Relaxed structures from a DFT study of interstitial O near the interface of amorphous Al2O3 on amorphous In3GaZn2O8

They can include metastable forms and reference structures, such as a clean host or a free molecule. Learned potentials proposed many of the starting structures, and made any amorphous part.

A periodic cell (Al104Ga20In60O317Zn40), relaxed in HSE06:
541
Lattice="11 11 0 -11 11 0 0 0 26.1985" pbc="T T T"
O -3.457 9.469 0.244
O 7.54 9.461 0.245
O 0.332 10.05 0.204
O 0.325 21.069 0.204
In -2.758 3.524 0.397
In -2.732 14.518 0.373
O -5.472 7.195 0.611
O 5.545 7.171 0.614
In 2.585 3.753 0.651
In 2.588 14.746 0.66
Zn -4.077 11.227 0.796
Zn 6.929 11.221 0.801
Zn -7.408 11.343 0.756
Zn 3.607 11.328 0.774
O -1.75 5.164 1.027
Ga -5.256 5.313 1.04
O -1.754 16.166 1.027
Ga -5.25 16.287 1.046
In 3.476 7.457 1.096
O 1.32 7.703 1.139
In -1.613 9.083 1.074
O -5.008 14.198 1.136
O 6.002 14.188 1.134
In 3.459 18.47 1.093
O 1.305 18.716 1.133
In -1.617 20.088 1.081
O 3.876 5.216 1.416
In 0.106 6.005 1.412
O 3.875 16.222 1.414
In 0.103 17.008 1.409
Zn 0.059 2.415 1.608
Zn 0.066 13.403 1.607
O -1.813 2.258 1.712
O -7.732 9.679 1.741
O -1.807 13.252 1.702
O 3.278 9.662 1.752
Zn -9.669 9.717 1.948
O -7.701 13.031 1.916
O 3.313 13.024 1.924
Zn 1.338 9.696 1.951
O 1.054 3.975 2.267
O 1.06 14.961 2.269
O -1.53 7.485 2.406
O -5.136 11.123 2.428
O 5.868 11.126 2.434
O -1.534 18.484 2.401
O -2.131 10.484 2.585
O 8.865 10.492 2.587
O -10.132 11.797 2.577
O 0.876 11.782 2.568
O -4.464 5.67 2.748
Zn -2.521 5.719 2.727
Zn -2.527 16.716 2.727
In -5.635 13.122 2.766
In 5.373 13.127 2.773
O -4.467 16.661 2.758
O -7.087 7.267 3.144
O 3.916 7.256 3.153
Zn 4.138 5.163 3.422
Zn 4.133 16.167 3.416
Zn -2.116 2.697 3.547
Ga -0.658 11.074 3.497
Ga 10.335 11.084 3.508
Ga -8.645 12.535 3.482
Ga 2.36 12.519 3.477
Zn -2.118 13.693 3.535
O 0.576 6.493 3.615
In -6.736 9.439 3.573
O 0.265 9.429 3.647
In 4.26 9.423 3.591
O 0.577 17.489 3.601
O 0.258 20.436 3.635
O -1.553 4.484 4.027
O -3.833 12.947 3.95
O 7.169 12.951 3.959
O -1.551 15.477 4.021
Ga -0.791 7.727 4.117
Ga -0.79 18.723 4.109
O -4.863 8.929 4.198
O 6.14 8.923 4.202
In -3.735 10.693 4.157
In 7.265 10.69 4.163
O -6.258 14.492 4.178
O 4.741 14.501 4.184
In 0.655 4.427 4.311
Zn 2.321 7.085 4.3
O -7.473 11.337 4.292
O 3.519 11.318 4.303
In 0.658 15.422 4.305
Zn 2.319 18.091 4.291
O -0.963 1.465 4.63
In -4.56 6.899 4.576
In 6.44 6.895 4.589
O -0.963 12.455 4.615
O 2.676 5.251 4.834
O 2.676 16.255 4.829
O 1.774 2.57 4.896
O 1.777 13.56 4.883
O -2.456 7.133 5.001
O -2.451 18.129 4.997
O -8.058 8.688 5.229
O 2.941 8.673 5.251
Zn 1.187 9.472 5.408
Zn 1.187 20.484 5.388
O -2.194 10.154 5.614
O 8.821 10.162 5.614
In -4.688 13.877 5.614
In 6.32 13.872 5.625
O -4.133 4.984 5.675
O -4.134 15.985 5.683
O -0.169 8.091 5.906
O -0.155 19.088 5.886
Zn -6.662 11.504 6.043
O -4.645 11.493 6.005
O 6.361 11.48 6.007
In -2.034 4.966 6.062
Zn 4.343 11.477 6.051
In -2.03 15.964 6.053
In 3.108 3.88 6.236
In 3.125 14.859 6.205
O 0.113 4.853 6.287
O -5.817 6.934 6.261
O 5.172 6.922 6.269
O 0.12 15.847 6.279
Zn 1.16 1.597 6.545
In -1.846 12.03 6.488
In 9.158 12.035 6.507
Zn 1.166 12.57 6.524
O -6.486 13.39 6.616
O 4.523 13.368 6.603
O -2.886 13.932 6.75
O -2.884 2.937 6.766
In -2.132 8.389 6.841
In -2.112 19.392 6.841
O 1.152 10.638 6.898
O -9.844 10.656 6.874
Zn 0.368 6.567 7.075
In -7.111 8.235 7.109
In 3.89 8.223 7.138
Zn 0.379 17.565 7.059
Zn -5.133 5.462 7.305
Zn -5.131 16.458 7.318
O -0.406 2.044 7.51
O -0.402 13.035 7.478
O -1.66 6.405 7.648
O -6.666 10.271 7.595
O 4.334 10.252 7.605
O -1.649 17.396 7.635
O 2.133 13.806 7.747
O 2.119 2.835 7.781
O 1.772 7.739 7.896
O 1.784 18.753 7.862
O -3.819 8.738 8.002
O 7.189 8.721 7.983
In -4.546 10.75 8.013
In 6.458 10.737 8.013
O 4.165 4.709 8.081
O 4.17 15.695 8.059
Ga 0.918 20.456 8.216
Ga 0.922 9.449 8.252
O -2.629 11.547 8.414
O 8.373 11.551 8.432
In -6.991 13.524 8.704
In 4.016 13.504 8.686
O -0.823 9.14 8.846
In -3.21 13.76 8.845
O -0.822 20.103 8.772
O -4.18 4.815 8.913
O -5.043 12.704 8.947
O 5.97 12.702 8.936
In 7.782 13.778 8.867
O -4.178 15.799 8.922
In 0.347 3.011 9.134
In 0.378 13.996 9.09
O -6.635 7.998 9.2
O 4.393 7.978 9.228
Zn -2.373 16.582 9.241
Zn -2.373 5.593 9.266
O -1.551 14.833 9.708
O -1.577 3.844 9.757
O -9.184 9.641 9.827
In -7.049 10.082 9.804
Zn 2.251 18.523 9.818
Zn 2.212 7.492 9.858
In -4.464 8.112 9.887
In 6.563 8.124 9.883
O 1.837 9.616 9.855
In 3.975 10.054 9.855
O 3.306 12.013 9.941
In 4.76 5.24 10.039
O -7.723 12.037 9.958
In 4.77 16.21 10.019
O -4.948 10.134 10.226
O 6.086 10.153 10.177
In -1.713 11.078 10.208
In 9.248 11.119 10.244
O -0.092 12.293 10.322
Ga -0.879 19.055 10.335
O -0.114 1.302 10.352
O -2.532 7.184 10.438
Ga -0.891 8.061 10.403
O 1.781 14.785 10.387
O -2.511 18.169 10.422
O 1.721 3.794 10.46
Zn 1.565 11.436 10.647
O 0.506 17.933 10.65
O 0.476 6.914 10.704
Zn -9.459 11.452 10.65
O -6.445 14.281 10.714
O 4.585 14.258 10.691
Zn 5.938 12.644 10.931
Zn -5.041 12.736 10.94
O -3.015 12.688 10.883
O 7.96 12.709 10.925
O 3.161 6.318 11.081
O -5.046 6.467 11.132
O 5.985 6.489 11.147
O 3.172 17.334 11.065
O -1.192 20.514 11.519
O -1.204 9.514 11.581
Ga -8.071 13.855 11.588
Ga 2.964 13.85 11.557
In -1.766 13.998 11.846
In 1.387 16.35 11.846
O -7.286 9.499 11.95
In -1.824 3.003 11.957
In 1.345 5.354 11.954
O 3.722 9.529 12.019
Zn -3.187 6.422 12.197
Zn -3.162 17.374 12.172
In -6.549 7.456 12.313
In 4.472 7.476 12.296
O -8.899 12.35 12.324
O 2.135 12.366 12.279
O -0.181 15.066 12.447
O -0.226 4.034 12.58
Zn -5.432 10.279 12.565
O -3.088 15.499 12.631
O -3.047 4.582 12.735
O -4.749 8.464 12.667
O 6.22 8.545 12.719
O -5.597 12.173 12.659
O 5.367 12.22 12.703
Zn 5.508 10.33 12.805
O 2.899 15.168 12.833
O 2.86 4.15 12.887
O -0.975 1.381 13.318
O -0.927 12.437 13.257
Ga -1.109 19.975 13.304
Ga -1.096 8.95 13.377
O -2.319 18.577 13.509
Ga 0.836 1.5 13.618
O -2.318 7.563 13.563
In -8.566 9.526 13.557
Ga 0.894 12.46 13.583
In 2.459 9.425 13.668
O 0.613 19.416 13.734
O 0.612 8.399 13.784
O 3.421 7.524 14.015
O -7.617 7.695 14.049
O 0.828 5.725 14.109
O 0.917 16.681 14.055
Ga -5.1 12.897 14.25
Ga 5.934 13.017 14.23
Al -0.031 15.232 14.177
Al -0.102 4.281 14.317
O -5.347 14.756 14.286
O 5.663 14.851 14.302
Al -3.531 15.135 14.3
Al -3.502 4.23 14.402
Zn 3.848 4.415 14.418
Zn 3.814 15.363 14.419
O -3.313 13.339 14.525
O 7.736 13.428 14.486
In -3.904 8.533 14.579
In 7.111 8.512 14.599
O -4.944 10.344 14.617
O -9.634 10.966 14.563
O 1.369 10.975 14.551
O 6.371 10.471 14.687
O 0.965 13.894 14.725
O 0.903 2.902 14.793
O 9.426 9.931 14.838
O -1.687 9.929 14.855
Al 0.723 18.121 14.946
O -1.555 15.45 15.04
Al 0.701 7.152 15.063
In -1.756 12.1 15.149
In 9.169 12.092 15.242
O -1.569 4.529 15.325
O -3.741 16.641 15.348
O -3.786 5.689 15.435
O 3.097 9.4 15.717
O -7.632 9.718 15.7
O -6.053 12.432 15.824
O 4.06 5.758 15.915
Al -7.345 7.642 15.866
Al 3.655 7.638 15.857
O -5.451 7.702 15.949
O 5.629 7.664 15.938
Al -6.028 10.637 15.927
O 3.996 16.792 15.88
Al -2.05 16.92 15.942
O -0.821 18.23 15.86
O -0.777 7.378 15.997
O 5.262 12.565 15.952
Al -2.185 6.265 16.145
O 1.954 6.916 16.247
O 1.918 18.001 16.209
O 2.994 3.541 16.301
Al 1.852 10.546 16.264
Al -9.173 10.575 16.267
Al 6.168 11.064 16.312
O 3.016 14.552 16.269
Al -1.245 19.945 16.307
Al 5.769 5.823 16.409
Al -5.302 5.851 16.428
O -2.973 8.099 16.535
Al -1.343 9.117 16.482
Al 1.244 13.661 16.498
Al 1.209 2.68 16.569
O 8.067 8.474 16.624
O -0.627 2.108 16.724
Al 2.384 5.22 16.702
O -3.079 11.35 16.672
O -0.575 13.066 16.664
Al 2.345 16.239 16.674
O 7.847 11.425 16.798
O 0.352 9.751 16.924
O -8.954 12.165 16.892
O 2.09 12.171 16.871
Al -6.494 13.814 16.925
O 0.33 20.691 16.895
O 0.654 4.385 17.018
Al 4.529 13.86 16.965
O 0.659 15.348 16.998
Al -1.268 3.729 17.243
O -5.257 15.106 17.201
O 5.676 15.195 17.255
O -5.58 9.834 17.429
O 5.513 9.846 17.398
Al -1.242 14.542 17.384
Al -4.509 8.274 17.492
Al 6.52 8.261 17.488
O -2.313 10.401 17.5
O -2.146 16.109 17.519
O -2.168 5.29 17.669
O -2.944 13.79 17.82
O 8.011 13.96 17.775
O -7.214 7.771 17.861
O 3.871 7.769 17.868
O -4.501 6.419 18.007
O -4.405 17.393 17.955
Al -3.788 4.501 18.137
Al -3.739 15.355 18.114
O -8.414 10.259 18.196
O 2.617 10.298 18.221
Al 4.093 9.422 18.34
Al -3.031 12.099 18.337
Al 7.91 12.307 18.325
Al -6.943 9.381 18.447
O -6.793 12.999 18.437
O 2.518 16.335 18.429
O 2.537 5.332 18.455
O 4.192 13.053 18.469
Al 0.853 9.657 18.656
Al -8.477 12.153 18.726
Al 2.538 12.156 18.719
Al 0.825 20.646 18.658
O 1.424 2.623 18.751
O 1.425 13.607 18.796
Al 2.701 6.994 18.941
Al 1.061 4.426 19.049
Al 2.665 17.974 18.969
O -0.807 3.565 19.104
O 6.467 11.663 19.149
Al 1.083 15.399 19.068
O 1.341 8.05 19.181
O 6.793 8.543 19.241
O -4.234 8.56 19.241
O -4.506 11.583 19.18
O -0.783 14.534 19.164
O 1.305 19.038 19.18
O -0.866 20.14 19.241
O -0.832 9.137 19.265
O 9.314 11.943 19.348
O 0.027 5.823 19.436
O 0.028 16.795 19.437
Al -0.141 1.922 19.468
O -10.214 11.256 19.509
O -1.675 12 19.507
O 0.797 11.246 19.555
Al -0.108 12.894 19.57
Al -3.832 6.836 19.714
Al -3.816 17.805 19.667
O -3.562 4.79 19.891
Al -1.597 5.103 19.872
Al -0.353 7.493 19.909
Al -5.906 12.549 19.943
O -3.515 15.746 19.852
Al -1.58 16.067 19.934
Al -0.369 18.477 19.902
O -2.112 6.87 20.027
Al 5.067 12.586 19.974
O -2.101 17.83 19.997
O 4.519 9.404 20.133
O -6.498 9.384 20.187
Al 9.456 10.408 20.232
Al -4.618 10.025 20.291
Al 6.36 10.026 20.263
Al -1.518 10.401 20.256
O -7.656 11.908 20.395
O 3.337 11.93 20.416
O 3.426 6.811 20.538
O 3.408 17.816 20.555
O 1.806 4.349 20.882
O -5.099 6.438 20.915
O 5.92 6.414 20.869
O -5.109 13.866 20.949
O 1.823 15.352 20.899
O 7.952 10.24 21.037
O 5.883 13.875 20.987
O -3.023 10.199 21.062
O 0.429 1.946 21.217
Al -6.198 7.807 21.331
Al 4.812 7.799 21.285
O 0.462 12.931 21.292
Al -4.889 15.664 21.317
Al 6.115 15.676 21.335
Al -10.069 11.237 21.428
O -5.441 11.403 21.388
O 5.56 11.404 21.37
O -8.948 9.868 21.537
Al -7.227 10.527 21.493
Al 3.788 10.527 21.472
Al 0.955 11.213 21.458
O -1.201 4.684 21.576
Al 2.918 5.525 21.621
O 0.123 7.475 21.622
O 2.08 9.853 21.558
O -1.186 15.664 21.617
O 0.112 18.472 21.615
O -0.585 10.427 21.734
O 10.392 10.448 21.704
Al 2.918 16.535 21.655
O -4.86 8.836 21.987
O 6.144 8.825 21.953
Al 1.337 3.134 22.064
Al 1.374 14.136 22.095
O 4.335 4.601 22.201
O 4.326 15.609 22.235
Al -4.513 12.729 22.285
Al 6.492 12.713 22.307
Al 1.682 8.175 22.382
Al 1.662 19.194 22.383
Al 0.069 5.786 22.476
Al 0.076 16.789 22.508
O -7.419 8.306 22.595
O 3.604 8.269 22.582
Al 7.528 9.614 22.628
Al -3.455 9.597 22.653
O -2.856 13.315 22.692
O 8.151 13.326 22.684
O -3.846 4.879 22.844
O 1.848 6.317 22.778
O -3.843 15.866 22.826
O 1.844 17.345 22.794
Al -2.187 4.154 22.958
O 2.739 13.436 23.032
O -8.277 13.454 23.001
Al -2.197 15.117 22.972
O 0.577 4.061 23.308
O 3.967 10.938 23.285
O -7.047 10.955 23.289
O 0.617 15.082 23.327
Al -0.563 10.007 23.422
O 0.999 11.423 23.444
O -10.016 11.458 23.404
O -2.054 19.933 23.444
Al -0.583 21.033 23.401
O -2.04 8.917 23.468
O 6.997 11.104 23.543
Al -6.884 14.423 23.507
Al 4.125 14.415 23.527
O -3.976 11.105 23.568
O -1.235 5.902 23.726
O -5.443 13.402 23.677
O 5.566 13.402 23.695
O -1.225 16.923 23.738
O 0.724 8.812 23.86
Al -8.387 11.892 23.864
Al 2.631 11.866 23.882
O 0.707 19.845 23.851
O 4.972 6.434 24.101
O -6.027 6.476 24.091
Al -4.485 5.787 24.24
Al -6.902 7.935 24.22
Al 4.107 7.902 24.21
Al -2.5 12.48 24.24
Al -4.477 16.769 24.232
Al -5.609 10.831 24.33
Al 5.393 10.804 24.332
Al 8.543 12.558 24.252
Al -1.789 7.392 24.401
Al -1.794 18.413 24.391
O 9.807 11.342 24.545
O -1.682 3.381 24.595
O -1.191 11.322 24.557
O -1.667 14.381 24.595
O -3.484 7.144 24.832
O -5.661 9.131 24.815
O 5.346 9.102 24.808
O -3.484 18.132 24.823
Al 0.057 3.832 24.952
Al 0.068 14.826 24.958
Al 0.502 0.599 25.344
Al 0.514 11.587 25.349
O -7.01 14.393 25.292
O 3.998 14.386 25.311
O 2.77 19.062 25.349
O 2.787 8.037 25.35
O -8.682 11.613 25.535
O -4.419 4.658 25.601
Al 0.985 8.399 25.618
O 2.335 11.601 25.557
O -3.559 12.796 25.64
O 7.447 12.797 25.64
Al -5.329 13.595 25.584
Al 5.669 13.567 25.593
O -4.415 15.624 25.581
Al 0.97 19.422 25.614
O 0.421 2.314 25.845
O -0.772 7.764 25.786
Al -4.498 8.23 25.81
Al 6.507 8.213 25.811
O -5.83 11.774 25.822
O 5.178 11.75 25.825
O 0.438 13.306 25.846
O -0.784 18.791 25.778
O 1.01 4.918 25.966
O 1.012 15.916 25.978
